Compound & Case & Method & Remark & Thickness-extensional coupling factor squared, k_t² [%] \\
\hline
wurtzite AlN with Y on 8.33% of the cation sites & (0001) film at -2% biaxial strain, one quasi-random Al44Y4N48 cell & DFT (r2SCAN) & the same calculation in r2SCAN+rVV10 missed its lab check & 4.8 \\
wurtzite Al0.67Sc0.33N alloyed with Gd at 4.17% of the cation sites & relaxed lattice parameters and positions (zero stress), one Al30Sc16Gd2N48 SQS, no configurational averaging & DFT (r2SCAN) & the same calculation in r2SCAN+rVV10 missed its lab check & 20.0 \\
wurtzite Zn0.67Mg0.33O with Be on 16.7% of the cation sites & stress-free, one quasi-random Zn24Mg16Be8O48 cell & hybrid DFT (HSE06) & not checked against measurements & 9.4 \\
wurtzite GaN alloyed with La at 8.33% of the cation sites & (0001) epitaxial film, +1% biaxial strain, alloy modeled by one Ga44La4N48 SQS & DFT-PBEsol & not checked against measurements & 3.0 \\
wurtzite AlN alloyed with Sr and Sn at 4.17% and 4.17% of the cation sites, respectively & relaxed lattice parameters and positions (zero stress), one Al44Sr2Sn2N48 SQS, no configurational averaging & DFT (r2SCAN) & the same calculation in r2SCAN+rVV10 missed its lab check & 6.6 \\
wurtzite GaN alloyed with Sr and Hf at 4.17% and 4.17% of the cation sites, respectively & relaxed lattice parameters and positions (zero stress), one Ga44Sr2Hf2N48 SQS, no configurational averaging & DFT (LDA) & not checked against measurements & 2.7 \\
cation-deficient wurtzite Al0.67Sc0.33N with 4.17% of cation sites vacant to compensate O on 12.5% of anion sites & relaxed lattice parameters and positions (zero stress), one Al30Sc16N42O6 SQS, no configurational averaging & DFT (LDA) & the same calculation in r2SCAN+rVV10 missed its lab check & 26.7 \\
wurtzite ZnO alloyed with Cd at 4.17% of the cation sites & relaxed lattice parameters and positions (zero stress), one Zn46Cd2O48 SQS, no configurational averaging & DFT (LDA) & not checked against measurements & 7.7 \\
wurtzite GaN alloyed with Ca and Zr at 12.5% and 12.5% of the cation sites, respectively & relaxed lattice parameters and positions (zero stress), one Ga36Ca6Zr6N48 SQS, no configurational averaging & DFT (r2SCAN) & not checked against measurements & 6.0 \\
Sc-substituted wurtzite AlN (41.7% of all cation sites) with neighboring c-plane cation layers filled one by one & supercell of Al28Sc20N48, σ_ij = 0 for all components & hybrid DFT (HSE06) & the same calculation in r2SCAN+rVV10 missed its lab check & 11.1 \\
cation-deficient wurtzite Al0.75Sc0.25N with 2.08% of cation sites vacant to compensate O on 6.25% of anion sites & (0001) epitaxial film, +1% biaxial strain, alloy modeled by one Al35Sc12N45O3 SQS & DFT (LDA) & the same calculation in r2SCAN+rVV10 missed its lab check & 21.9 \\
wurtzite Al0.75Sc0.25N alloyed with Ca and Hf at 8.33% and 8.33% of the cation sites, respectively & relaxed lattice parameters and positions (zero stress), one Al28Sc12Hf4Ca4N48 SQS, no configurational averaging & hybrid DFT (HSE06) & the same calculation in r2SCAN+rVV10 missed its lab check & 22.8 \\
wurtzite ZnO with Mg on 33.3% of the cation sites & (0001) film at +1% biaxial strain, one quasi-random Zn32Mg16O48 cell & DFT (LDA) & not checked against measurements & 15.9 \\
wurtzite AlN alloyed with Zn and Ti at 16.7% and 16.7% of the cation sites, respectively & relaxed lattice parameters and positions (zero stress), one Al32Zn8Ti8N48 SQS, no configurational averaging & DFT (LDA) & the same calculation in r2SCAN+rVV10 missed its lab check & 9.1 \\
wurtzite AlN with Zn on 8.33% of the cation sites and O on 8.33% of the anion sites & stress-free, one quasi-random Al44Zn4N44O4 cell & DFT (r2SCAN) & the same calculation in r2SCAN+rVV10 missed its lab check & 6.1 \\
wurtzite Al0.75Sc0.25N alloyed with In at 12.5% of the cation sites & relaxed lattice parameters and positions (zero stress), one Al30Sc12In6N48 SQS, no configurational averaging & DFT-PBEsol & the same calculation in r2SCAN+rVV10 missed its lab check & 14.1 \\
wurtzite GaN alloyed with Mg and Zr at 16.7% and 16.7% of the cation sites, respectively & (0001) epitaxial film, -2% biaxial strain, alloy modeled by one Ga32Mg8Zr8N48 SQS & DFT-PBEsol & not checked against measurements & 4.3 \\
wurtzite Al0.75Sc0.25N with Ti on 8.33% of the cation sites and C on 8.33% of the anion sites & stress-free, one quasi-random Al32Sc12Ti4C4N44 cell & DFT (r2SCAN) & the same calculation in r2SCAN+rVV10 missed its lab check & 18.0 \\
wurtzite GaN alloyed with Ca and Ti at 8.33% and 8.33% of the cation sites, respectively & (0001) epitaxial film, +2% biaxial strain, alloy modeled by one Ga40Ca4Ti4N48 SQS & DFT (r2SCAN) & not checked against measurements & 5.7 \\
wurtzite AlN with Mg on 4.17% of the cation sites and Ti on 4.17% of the cation sites & stress-free, one quasi-random Al44Mg2Ti2N48 cell & DFT (LDA) & the same calculation in r2SCAN+rVV10 missed its lab check & 9.2 \\
wurtzite AlN with Er on 8.33% of the cation sites & stress-free, one quasi-random Al44Er4N48 cell & hybrid DFT (HSE06) & the same calculation in r2SCAN+rVV10 missed its lab check & 9.2 \\
wurtzite Al0.67Sc0.33N alloyed with La at 12.5% of the cation sites & relaxed lattice parameters and positions (zero stress), one Al26Sc16La6N48 SQS, no configurational averaging & hybrid DFT (HSE06) & the same calculation in r2SCAN+rVV10 missed its lab check & 14.6 \\
wurtzite GaN alloyed with Gd at 16.7% of the cation sites & (0001) epitaxial film, +1% biaxial strain, alloy modeled by one Ga40Gd8N48 SQS & DFT (LDA) & not checked against measurements & 6.5 \\
wurtzite GaN alloyed with Mg and Sn at 25% and 25% of the cation sites, respectively & relaxed lattice parameters and positions (zero stress), one Ga24Mg12Sn12N48 SQS, no configurational averaging & DFT (LDA) & not checked against measurements; the gap is narrow, which makes responses unsure & 4.9 \\